Simulation summary

Ti8Si5Ge3 in P2/m, +4.5% biaxial strain in the (001) plane by DFT-PBEsol (remark: doubtful) -> distance from titanium to the furthest atom in its first coordination sphere 3.243 Å
orthorhombic Ge2HfSi2Ti in F222, +0.8% equibiaxial strain in (010) by DFT-PBE -> distance from titanium to the furthest atom in its first coordination sphere 2.926 Å, εzz (z normal to the (010) plane) -0.219 %
orthorhombic O9Pb3Ti2Zr in Pmm2, -0.5% equibiaxial strain in (001) by DFT-PBEsol -> distance from titanium to the furthest atom in its first coordination sphere 2.007 Å, εzz (z normal to the (001) plane) 1.048 %
orthorhombic AlLiO6Ti2 in Pmm2 by DFT-PBE -> distance from titanium to the furthest atom in its first coordination sphere 1.920 Å
monoclinic O4SiTi in C2/m, uniaxial [010] strain of +1.5% by DFT-r2SCAN -> distance from titanium to the furthest atom in its first coordination sphere 1.949 Å, average lateral strain -0.404 %
monoclinic CN2Ti3 in P2_1/m, -2% equibiaxial strain in (001) by DFT-PBE -> distance from titanium to the furthest atom in its first coordination sphere 2.137 Å, εzz (z normal to the (001) plane) 1.177 %
monoclinic MoTi in C2/m, uniaxial [001] strain of +1.5% by DFT (LDA) -> distance from titanium to the furthest atom in its first coordination sphere 3.377 Å, average lateral strain -0.441 %
orthorhombic MoSi4Ti in F222, uniaxial [100] strain of +1% by DFT-PBEsol -> distance from titanium to the furthest atom in its first coordination sphere 3.174 Å, average lateral strain -0.158 %
orthorhombic HfO8TiW2 in Cmm2, -1.5% equibiaxial strain in (001) by DFT-PBE -> distance from titanium to the furthest atom in its first coordination sphere 2.124 Å, εzz (z normal to the (001) plane) 1.754 %
orthorhombic Ni2RuSi8Ti in Cmmm, at 4 GPa by DFT-PBEsol -> distance from titanium to the furthest atom in its first coordination sphere 2.540 Å, volume change -2.383 %
orthorhombic NiSi4Ti3 in Pmm2, at 4 GPa by DFT-PBE -> distance from titanium to the furthest atom in its first coordination sphere 2.965 Å, volume change -3.003 %
monoclinic HfN4Nb2Ti in P2/m, uniaxial [001] strain of -1% by DFT-PBEsol -> distance from titanium to the furthest atom in its first coordination sphere 2.141 Å, average lateral strain 0.304 %